DFT results

Crystal  System  Functional  Remark  Result
fluorinated In₂O₃(111) surface of the bixbyite phase at a F coverage of 3.4 nm⁻²  ligand transfer F* + Al(C2H5)3 → C2H5* + AlF(C2H5)2, which hands C2H5 to a top In atom (originally bonded to 3 O and 3 F), surface area of 1.78 nm² per cell  RPBE//r²SCAN+rVV10  not checked against measurements; the reagent may bind far more strongly at the surface's O  E_ads of the reactant prior to reaction (more negative = stronger binding) -0.10 eV
fluorinated wurtzite ZnO(10-10), with 11.9 F per nm²  ligand transfer F* + CH3COCl → Cl* + CH3COF, which hands Cl to a top Zn atom (originally bonded to 4 F and 1 O), 1.34 nm² cell  r²SCAN+rVV10  not checked against measurements; other bonds change too; the surface is metastable, as it has a lower form  E_ads of the reactant prior to reaction (more negative = stronger binding) -0.80 eV
otherwise clean InN(10-10)  reaction H2O(g) + H* → OH* + H2(g) (exchange with a surface group; the molecule's H atom bonds to the surface group's H atom, and the rest of the molecule stays on the surface) at a surface In atom, 1.61 nm² cell  HSE06-D3(BJ)//r²SCAN+rVV10  not checked against measurements  adsorption energy before reaction, E(adsorbed) − E(separated) -0.87 eV; ΔE_rxn from the separated reactants to the separated products -0.14 eV; ΔE_rxn from the separated reactants to the adsorbed products, prior to desorption -0.25 eV; desorption energy E_des (gaseous product) 0.11 eV
non-crystalline Si₃N₄ with surface concentrations [NH₂] = 4.3 nm⁻² and [NH] = 4.3 nm⁻²  etch step (*N)3Si(NH2) + HCl(g) → (*N)3SiCl + NH3(g) (HCl replacing NH2), Si site with initial Si-N bond lengths of 1.73, 1.73, 1.79 and 1.79 Å, cleavage of the 1.73 Å bond, 1.16 nm² surface cell  rev-vdW-DF2//r²SCAN+rVV10  not checked against measurements; a proton is already shared or passed in the adsorbed state; one patch of a glass that a learned potential made; one site of one small amorphous model; the surface is metastable, as it has a lower form  E_ads = E(surface + reactant) − E(surface) − E(reactant) -1.30 eV
GaF₃(01-12) plus one GaF₃ unit  ligand transfer F* + Si(CH3)4 → CH3* + SiF(CH3)3, which hands CH3 to the added Ga atom (originally bonded to 6 F), surface area of 2.01 nm² per cell  RPBE//r²SCAN+rVV10  not checked against measurements  E_ads of the reactant prior to reaction (more negative = stronger binding) 0.15 eV; energy change of reaction at infinite separation of reactants and products, using the lowest-energy form of the surface found -1.21 eV
hydroxylated monoclinic ZrO₂(001) with 7.5×10¹⁴ cm⁻² bridging OH groups  reaction O-H* + Ta(NMe2)5 → O-Ta(NMe2)4* + HNMe2 (first ligand exchange), A = 1.07 nm² per surface cell  HSE06-D3(BJ)//r²SCAN+rVV10  not checked against measurements  adsorption energy before reaction, E(adsorbed) − E(separated) -1.39 eV; ΔE_rxn from the separated reactants to the separated products -0.94 eV; best-site reaction energy including product desorption, from separated reactants to separated products (best of the sites found) -1.95 eV; ΔE_rxn from the separated reactants to the adsorbed products, prior to desorption -1.84 eV; desorption energy E_des (gaseous product) 0.90 eV
hydroxylated α-Al₂O₃(0001) surface bearing 15.3 bridging OH per nm²  reaction O-GaEt2* + H2O → O-GaEt(OH)* + C2H6 (co-reactant's ligand exchange; following O-H* + GaEt3 → O-GaEt2* + C2H6; the grafted Ga is bonded to one O and one OH of the surface), in-plane supercell area of 1.37 nm²  rev-vdW-DF2//r²SCAN+rVV10  not checked against measurements; includes a rearrangement of the surface  E(pre-reaction complex) − E(surface) − E(gas-phase reactant) -0.64 eV
chlorinated m-HfO₂(-111), Cl areal density 9.2 × 10¹⁴ cm⁻²  ligand transfer Cl* + CF3COOH → CF3COO* + HCl, which hands CF3COO to a top Hf atom (originally bonded to 4 O and 3 Cl), surface area of 1.31 nm² per cell  rev-vdW-DF2//r²SCAN+rVV10  not checked against measurements; includes the strain of a crowded layer  E_ads of the reactant prior to reaction (more negative = stronger binding) -0.46 eV; energy change of reaction at infinite separation of reactants and products, using the lowest-energy form of the surface found -0.36 eV
(11-20)-oriented 4H-SiC with an otherwise H-saturated surface  reaction SiH2(g) + CH3* → CH2(SiH3)* (insertion in a surface bond) at a surface Si atom, with H bonded to a neighboring C, cell area 1.07 nm²  HSE06-D3(BJ)//r²SCAN+rVV10  not checked against measurements  E(pre-reaction complex) − E(surface) − E(gas-phase reactant) -0.53 eV; E(product) − E(separated reactants) -2.75 eV
H-terminated Ge(100)-(2×1) (one H per dimer atom)  etch step (*Ge)2(*GeH)GeF + HCl(g) → (*Ge)2GeClF + *GeH2 (HCl breaking the Ge-Ge dimer bond), simulation cell of 1.28 nm²  HSE06-D3(BJ)//r²SCAN+rVV10  not checked against measurements  E_ads = E(surface + reactant) − E(surface) − E(reactant) -0.44 eV
SiO₂(101) (α-cristobalite, 4.9 single silanols/nm²)  reaction O-Si(NCO)3* + NH3 → O-Si(NCO)2(NH2)* + HNCO (co-reactant's ligand exchange; following O-H* + Si(NCO)4 → O-Si(NCO)3* + HNCO; the grafted Si is bonded to one O of the surface), in-plane supercell area of 1.63 nm²  rev-vdW-DF2//r²SCAN+rVV10  not checked against measurements; the reference surface relaxed to a lower form  E(pre-reaction complex) − E(surface) − E(gas-phase reactant) -0.72 eV; final-state energy with the by-product desorbed, referenced to the isolated reactants (best site found) 0.05 eV
otherwise clean (10-10)-oriented GaN surface  reaction N2H4(g) + C2H5* → N2H3* + C2H6(g) (exchange with a surface group; the molecule's H atom bonds to the surface group's C atom, and the rest of the molecule stays on the surface) at a surface Ga atom, neighbouring N site occupied by H, cell area 1.32 nm²  RPBE//r²SCAN+rVV10  not checked against measurements  adsorption energy before reaction, E(adsorbed) − E(separated) -1.21 eV; ΔE_rxn from the separated reactants to the separated products -0.54 eV; ΔE_rxn from the separated reactants to the adsorbed products, prior to desorption -0.32 eV; desorption energy E_des (gaseous product) -0.22 eV
Br-terminated Si(100)-(2×1) (one Br per dimer atom)  etch step F2(g) → F (on a further Br) + F (on the site's neighbour Br), with the surface's Si-Br parted (the first reaction of F2 near the Si-Si back bond of (*Si)2SiBr2; once the site has reacted with 1 Br2), simulation cell of 1.18 nm²  HSE06-D3(BJ)//r²SCAN+rVV10 with a ωB97M-V cluster correction  not checked against measurements; includes the strain of a crowded layer; one ligand starts as a bridge to another atom  E_ads = E(surface + reactant) − E(surface) − E(reactant) 0.33 eV; energy change on forming the product from the separated reactants -1.50 eV
otherwise H-covered Ge(001) with a (2×1) reconstruction  reaction Ge2H6(g) → Ge2H5* + H* (dissociative adsorption; Ge2H5 goes to the Ge atom and H to the Sn atom) at the two atoms of one dimer (bare Ge and bare Sn), A = 2.56 nm² per surface cell  r²SCAN+rVV10  not checked against measurements  adsorption energy before reaction, E(adsorbed) − E(separated) -0.57 eV; E(product) − E(separated reactants) -1.50 eV
ScF₃(100) (6-fold coordinated site)  ligand transfer F* + HCl → Cl* + HF, which hands Cl to a top Sc atom (originally bonded to 6 F), surface area of 1.62 nm² per cell  RPBE//r²SCAN+rVV10  not checked against measurements  E_ads of the reactant prior to reaction (more negative = stronger binding) 0.20 eV; ΔE_rxn (separated reactants → separated products) 0.28 eV; ΔE_rxn (separated reactants → adsorbed products, before desorption) -0.47 eV; desorption energy of the product molecule 0.74 eV; energy change of reaction at infinite separation of reactants and products, using the lowest-energy form of the surface found 0.32 eV
clean Si₀.₅Ge₀.₅(100)-p(2×2) with buckled dimers  etch step PF3(g) → F (on 1 Si) + PF2 (on 1 Ge) (PF3 breaking its P-F bond), simulation cell of 1.22 nm²  r²SCAN+rVV10  not checked against measurements; one random arrangement of the alloy  E_ads = E(surface + reactant) − E(surface) − E(reactant) -0.98 eV; energy change on forming the product from the separated reactants -1.51 eV
amorphous Ta2O5 with 4.7 OH per nm²  reaction O-H* + AlCl3 → O-AlCl2* + HCl (first ligand exchange), 1.27 nm² cell  RPBE//r²SCAN+rVV10  not checked against measurements; one patch of a glass that a learned potential made; other bonds change too  adsorption energy before reaction, E(adsorbed) − E(separated) -1.76 eV
monolayer MoS2, with one top S in 16 missing  reaction WF6 → WF5* + F* (dissociative adsorption), A = 1.40 nm² per surface cell  RPBE//r²SCAN+rVV10  not checked against measurements  adsorption energy before reaction, E(adsorbed) − E(separated) 0.20 eV; E(product) − E(separated reactants) 1.69 eV
amorphous Si2N2O with 1.7 NH2, 3.4 OH and 3.4 NH per nm²  etch step (*NH)2(*O)Si(OH) + H2O(g) → (*NH)(*O)Si(OH)2 + *NH2 (H2O breaking the Si-N back bond, with a neighbouring group of the surface as the proton's relay), at the Si that starts bonded to O at 1.62, O at 1.66, N at 1.70 and N at 1.73 Å, whose 1.73 Å bond breaks, 1.18 nm² cell  r²SCAN+rVV10  not checked against measurements; one patch of a glass that a learned potential made; one site of one small amorphous model; the surface is metastable, as it has a lower form  E_ads = E(surface + reactant) − E(surface) − E(reactant) -0.74 eV; E(product) − E(separated reactants) at the best site found -1.04 eV
SnF₄ (001)  ligand transfer F* + AlCl(CH3)2 → Cl* + AlF(CH3)2, which hands Cl to a top Sn atom (originally bonded to 6 F), surface area of 1.65 nm² per cell  r²SCAN+rVV10  not checked against measurements  E_ads of the reactant prior to reaction (more negative = stronger binding) -1.49 eV; ΔE_rxn (separated reactants → separated products) -0.51 eV; ΔE_rxn (separated reactants → adsorbed products, before desorption) -1.77 eV; desorption energy of the product molecule 1.25 eV
GaAs(110) surface, no adsorbates or surface termination groups  reaction MeOH → OMe* + H* (dissociative adsorption), A = 1.35 nm² per surface cell  HSE06-D3(BJ)//r²SCAN+rVV10  not checked against measurements  adsorption energy before reaction, E(adsorbed) − E(separated) -0.99 eV; E(product) − E(separated reactants) 0.03 eV; E(product, best site found) − E(separated reactants) -0.48 eV
clean (110) surface of AlSb  reaction Ga(C2H5)3(g) → Ga(C2H5)2* + C2H5* (dissociative adsorption; Ga(C2H5)2 goes to the Sb atom and C2H5 to the Al atom) at two bonded surface atoms (bare Al and bare Sb), A = 1.61 nm² per surface cell  HSE06-D3(BJ)//r²SCAN+rVV10  not checked against measurements  adsorption energy before reaction, E(adsorbed) − E(separated) -1.46 eV; E(product) − E(separated reactants) -1.98 eV
LaF₃ (0001)  ligand transfer F* + B(OCH3)3 → OCH3* + BF(OCH3)2, which hands OCH3 to a top La atom (originally bonded to 9 F), surface area of 1.33 nm² per cell  RPBE//r²SCAN+rVV10  not checked against measurements  E_ads of the reactant prior to reaction (more negative = stronger binding) 0.31 eV; ΔE_rxn (separated reactants → adsorbed products, before desorption) 0.50 eV
LiF(100)  ligand transfer F* + Zn(acac)2 → acac* + ZnF(acac), which hands acac to a top Li atom (originally bonded to 5 F), 1.18 nm² cell  ωB97M-V//r²SCAN+rVV10  not checked against measurements; crowded by its periodic images  E_ads of the reactant prior to reaction (more negative = stronger binding) -1.20 eV